Calculations on Ir on Ga's site in beta-Ga2O3 (space group C2/m) (charge +2, spin 1, on the Ga site with 6 O at a mean 2.00 Å, about Cs symmetry, nucleus: O with 1 Ir at 1.91 Å and 2 Ga at 1.92 Å, 1.91 Å from the atom with the most spin) with DD-PBE0 on HSE06 geometries yield an isotropic ¹⁷O hyperfine coupling a of -9.97 MHz, an axial ¹⁷O hyperfine coupling b (A∥ = a + 2b) of -11.8 MHz, a quadrupole coupling eQVzz/h of ¹⁷O of 5.27 MHz and a net spin on the atom (in its Voronoi cell) of 0.197 electrons.
Calculations on a Sn–Zr defect pair (Sn_Si–Zr_Si) in α-quartz SiO2 (space group P3221) (charge +1, spin 1/2, about C1 symmetry, nucleus: O with 1 Sn at 2.01 Å and 1 Zr at 2.33 Å, with the most spin) with PBEsol on HSE06 geometries yield an isotropic ¹⁷O hyperfine coupling a of -20.7 MHz, an axial ¹⁷O hyperfine coupling b (A∥ = a + 2b) of -110 MHz, a quadrupole coupling eQVzz/h of ¹⁷O of -10.2 MHz and a net spin on the atom (in its Voronoi cell) of 0.772 electrons.
Calculations on a Sn–Y defect pair (Sn_Hf–Y_Hf) in monoclinic HfO2 (space group P21/c) (charge 0, spin 1/2, about C1 symmetry, nucleus: O with 3 Hf at 2.04 to 2.13 Å, 2.77 Å from the atom with the most spin) with PBEsol on HSE06 geometries yield an isotropic ¹⁷O hyperfine coupling a of -2.05 MHz, an axial ¹⁷O hyperfine coupling b (A∥ = a + 2b) of -5.77 MHz, a quadrupole coupling eQVzz/h of ¹⁷O of 0.65 MHz and a net spin on the atom (in its Voronoi cell) of 0.035 electrons.
Calculations on an O–Si defect pair (O_N–Si_N) in β-Si3N4 (space group P63/m) (charge -1, spin 1/2, on the N site with 3 Si at a mean 1.74 Å and the N site with 3 Si at a mean 1.74 Å, about C1 symmetry, nucleus: O with 2 Si at 1.59 to 1.66 Å, part of the defect, 2.54 Å from the atom with the most spin) with DD-PBE0 on HSE06 geometries yield an isotropic ¹⁷O hyperfine coupling a of -54.0 MHz, an axial ¹⁷O hyperfine coupling b (A∥ = a + 2b) of -7.73 MHz, a quadrupole coupling eQVzz/h of ¹⁷O of -4.56 MHz and a net spin on the atom (in its Voronoi cell) of 0.072 electrons.
With HSE06 hybrid DFT, we obtain for Al-site Rh (Rh_Al) in corundum (Al2O3) (charge +1, spin 1/2, about C1 symmetry, nucleus: O with 3 Al at 1.89 to 2.05 Å and 1 Rh at 1.97 Å, 1.97 Å from the atom with the most spin) an isotropic ¹⁷O hyperfine coupling a of -2.56 MHz, an axial ¹⁷O hyperfine coupling b (A∥ = a + 2b) of -6.13 MHz, a quadrupole coupling eQVzz/h of ¹⁷O of -4.28 MHz, a field-gradient asymmetry η of 0.81, a net spin on the atom (in its Voronoi cell) of 0.027 electrons and a net p spin on the atom (in its PAW sphere) of 0.019 electrons.
With r2SCAN on HSE06 geometries, we obtain for Mg on Hf's site next to Sr on Hf's site in HfZrO4 (space group Pc) (polar orthorhombic phase, Hf and Zr in alternate (001) planes, charge -1, spin 1/2, about C1 symmetry, nucleus: O with 1 Hf at 2.09 Å, 2 Zr at 2.10 to 2.20 Å and 1 Mg at 2.31 Å, 2.85 Å from the atom with the most spin) (remark: this charge is never the stable one; in a test radical the isotropic part was over 25% off the all-electron value) an isotropic ¹⁷O hyperfine coupling a of -7.53 MHz and an axial ¹⁷O hyperfine coupling b (A∥ = a + 2b) of -3.62 MHz.
Calculations on a Ti–vacancy defect pair (Ti_Mg–V_Mg) in MgO (charge -1, spin 1/2, about Cs symmetry, nucleus: O with 6 Mg at 2.08 to 2.14 Å, 4.69 Å from the atom with the most spin, mean of 2 alike) with DD-PBE0 on HSE06 geometries yield an isotropic ¹⁷O hyperfine coupling a of -0.36 MHz, an axial ¹⁷O hyperfine coupling b (A∥ = a + 2b) of -0.16 MHz, a quadrupole coupling eQVzz/h of ¹⁷O of 0.29 MHz and a net spin on the atom (in its Voronoi cell) of 0.000 electrons.
Calculations on La on Zr's site next to La on Zr's site in monoclinic ZrO2 (space group P21/c) (charge -1, spin 1/2, about C1 symmetry, nucleus: O with 3 Zr at 2.06 to 2.15 Å, 2.56 Å from the atom with the most spin) with HSE06 hybrid DFT (remark: this charge is never the stable one) yield an isotropic ¹⁷O hyperfine coupling a of -14.1 MHz, an axial ¹⁷O hyperfine coupling b (A∥ = a + 2b) of -11.3 MHz, a net spin on the atom (in its Voronoi cell) of 0.065 electrons, a net s spin on the atom (in its PAW sphere) of 0.002 electrons and a net p spin on the atom (in its PAW sphere) of 0.058 electrons.